Sr-substituted polar orthorhombic Hf$_{0.5}$Zr$_{0.5}$O$_{2}$ with Sr on 3.12% of cation sites and 1.56% of the O sites vacant to compensate it, (001) film, +1% biaxial strain, Zr$_{16}$Hf$_{15}$SrO$_{63}$ SQS cell, homogeneous polarization switching with polar and spacer layers interchanged by r²SCAN (remark: the same calculation in r2SCAN+rVV10 missed its lab check; real films switch at far lower fields) => intrinsic coercive field from max. dE/dP along the path, forward switching 18.0 MV/cm, intrinsic coercive field for backward switching, from the steepest slope of the energy path 11.7 MV/cm
polar orthorhombic (Pca21) HfO$_{2}$ with Al on 6.25% of the cation sites and Ta on 6.25% of the cation sites, (001) epitaxial film, biaxial strain of 0%, alloy modelled by one Hf$_{28}$Al$_{2}$Ta$_{2}$O$_{64}$ SQS, spatially uniform switching by oxygen transit through the metal planes, via Pbcm by LDA (remark: the same calculation in r2SCAN+rVV10 missed its lab check; real films switch at far lower fields) => intrinsic coercive field from max. dE/dP along the path, forward switching 16.6 MV/cm, intrinsic coercive field for backward switching, from the steepest slope of the energy path 15.9 MV/cm
Y-substituted polar orthorhombic Hf$_{0.25}$Zr$_{0.75}$O$_{2}$ with Y on 12.5% of cation sites and 3.12% of the O sites vacant to compensate it, unstressed, one Zr$_{21}$Hf$_{7}$Y$_{4}$O$_{62}$ SQS, uniform polarization inversion, polar → tetragonal → reversed polar by r2SCAN+rVV10 (remark: this method missed its lab check; a more distorted form of the stress-free polar phase is lower; real films switch at far lower fields) => intrinsic coercive field from max. dE/dP along the path, forward switching 7.5 MV/cm, intrinsic coercive field for backward switching, from the steepest slope of the energy path 7.5 MV/cm
Tm-substituted polar orthorhombic HfO$_{2}$ with Tm on 12.5% of cation sites and 3.12% of the O sites vacant to compensate it, zero stress, single Hf$_{28}$Tm$_{4}$O$_{62}$ SQS cell, homogeneous polarization switching with polar and spacer layers interchanged by r²SCAN (remark: the same calculation in r2SCAN+rVV10 missed its lab check; real films switch at far lower fields) => intrinsic coercive field from max. dE/dP along the path, forward switching 10.1 MV/cm, intrinsic coercive field for backward switching, from the steepest slope of the energy path 4.6 MV/cm
Ga-substituted polar orthorhombic ZrO$_{2}$ with Ga on 6.25% of cation sites and 1.56% of the O sites vacant to compensate it, (001) epitaxial film, biaxial strain of 0%, alloy modelled by one Zr$_{30}$Ga$_{2}$O$_{63}$ SQS, spatially uniform switching by oxygen transit through the metal planes, via Pbcm by r2SCAN+rVV10 (remark: this method missed its lab check; real films switch at far lower fields) => intrinsic coercive field from max. dE/dP along the path, forward switching 15.0 MV/cm, intrinsic coercive field for backward switching, from the steepest slope of the energy path 12.5 MV/cm
Ga-Gd co-doped wurtzite AlN with 4.17% Ga and 4.17% Gd on the cation sites, cell relaxed to zero stress, single Al$_{44}$Ga$_{2}$Gd$_{2}$N$_{48}$ SQS, all units switched together via the layered hexagonal phase by r2SCAN+rVV10 (remark: this method missed its lab check; real films switch at far lower fields) => intrinsic coercive field from max. dE/dP along the path, forward switching 32.2 MV/cm, intrinsic coercive field for backward switching, from the steepest slope of the energy path 32.3 MV/cm
Lu-substituted polar orthorhombic ZrO$_{2}$ with Lu on 6.25% of cation sites and 1.56% of the O sites vacant to compensate it, (001) epitaxial film, biaxial strain of +2%, alloy modelled by one Zr$_{30}$Lu$_{2}$O$_{63}$ SQS, spatially uniform switching by oxygen transit through the metal planes, via Pbcm by r2SCAN+rVV10 (remark: this method missed its lab check; real films switch at far lower fields) => intrinsic coercive field from max. dE/dP along the path, forward switching 14.7 MV/cm, intrinsic coercive field for backward switching, from the steepest slope of the energy path 14.1 MV/cm
Be-substituted polar orthorhombic Hf$_{0.5}$Zr$_{0.5}$O$_{2}$ with Be on 3.12% of cation sites and 1.56% of the O sites vacant to compensate it, (001) layer under equibiaxial strain of 0%, one Zr$_{16}$Hf$_{15}$BeO$_{63}$ special quasi-random cell, domain-wall-free polarization reversal through the tetragonal phase by GGA-PBEsol (remark: the same calculation in r2SCAN+rVV10 missed its lab check; the tetragonal structure is distorted; real films switch at far lower fields) => intrinsic coercive field from max. dE/dP along the path, forward switching 11.5 MV/cm, intrinsic coercive field for backward switching, from the steepest slope of the energy path 9.0 MV/cm